Cs<sub>2</sub>La<sub>2</sub>PaSe<sub>6</sub> (space group C2/m)
functional: r2SCAN+rVV10
distance to the next valence band of its spin: 1.79 eV
distance to the valence top of the other spin: 1.82 eV

Cs<sub>2</sub>Ag<sub>2</sub>NpTe<sub>4</sub> (space group C2/m)
functional: r2SCAN+rVV10
distance to the next valence band of its spin: 0.34 eV

InUI<sub>6</sub> (space group R-3)
functional: r2SCAN+U
distance to the next valence band of its spin: 0.00 eV

PuHBr<sub>2</sub> (space group R3m)
functional: r2SCAN+rVV10
distance to the next valence band of its spin: 0.00 eV
distance to the valence top of the other spin: 0.02 eV